{"formula": "Zr2VC (zirconium vanadium carbide)", "sg": "P6_3/mmc", "case": "(11-20)-oriented surface, film 6.4 angstroms in thickness", "xc": "r2SCAN meta-GGA", "remark": "doubtful", "surface energy γ [J/m²]": 1.64}
{"formula": "BaFeS2O8", "sg": "P-3", "case": "neutral O vacancy defect (4-fold site), 36 atoms per supercell", "xc": "HISS", "remark": "doubtful", "calculated largest Eg near the Fermi energy [eV]": 5.712}
{"formula": "MoIr2Co", "sg": "I4/mmm", "xc": "vdW-DF-cx", "magnetic moment [μB/atom]": 0.27}
{"formula": "Zn6S5Se", "sg": "C2", "case": "neutral S vacancy defect (site 3 of 3), 36-atom host supercell, chemical potentials taken from the elemental phases", "xc": "HSE06 hybrid DFT", "defect formation energy [eV]": 3.89}